Simulation summary

Pt5Co3Ti (No. 44)
functional: PBEsol+DMFT
computed energy band gap: 0.00 eV